Computed values

At the r2SCAN meta-GGA level, the (111) surface of PrAu2In (space group Fm-3m) (remark: perhaps lowered by a distortion) shows a specific surface energy of 1.0 J/m².